Formula, Theory, d(Ni–Cl) in the adsorbate [Å]
Ni(C2H5)Cl adsorbate on Ni(111), rev-vdW-DF2, 2.18